Simulation summary

We ran r²SCAN on CdNa6O36Ru5Sr18 in P-3 and found that its theoretical density is 5.18 g/cc, its E_compound − E_competing phases is 18 meV atom⁻¹, its atomisation energy per atom is 4.98 eV per atom and its density of states at the Fermi level is 0.25 per eV per atom.